Crystal & Symmetry & System & Theory & Work function Φ [eV] \\
\hline
TaNb$_{3}$O$_{8}$(010) surface & Cmmm, no. 65 & film 10.4 angstroms in thickness & PBEsol & 3.79 \\